Simulation summary

1. wurtzite GaN (P63mc), Ag on Ga's site, charge 0, spin 1, about Cs symmetry, nucleus: Ga with 4 N at 1.92 to 1.95 Å, 3.85 Å from the atom with the most spin, mean of 2 alike: PBEsol on HSE06 geometries (remark: the isotropic part lacks core polarization) isotropic ⁶⁹Ga hyperfine coupling a -5.91 MHz, axial ⁶⁹Ga hyperfine coupling b (A∥ = a + 2b) 1.45 MHz